| crystal | system | theory | remark | oxygen-17 quadrupolar coupling C_Q [MHz] | asymmetry parameter η of the electric field gradient tensor |
|---|---|---|---|---|---|
| amorphous InGaZnO4 of low density (5.24 g/cm³) | O atom (bonded to 2 In and 2 Zn; 2.98 Å from the defect) at interstitial H (charge -1; as a hydroxyl; nearest metals Zn at 2.7 Å, In at 2.8 Å, Ga at 2.8 Å, In at 3.0 Å and Zn at 3.1 Å) | r²SCAN | such values missed their lab check; a learned potential made the glass; metals trap two of the electrons, and in HSE06 such forms are almost never as stable as charge +1; includes a lasting rearrangement of the glass | 3.01 | 0.20 |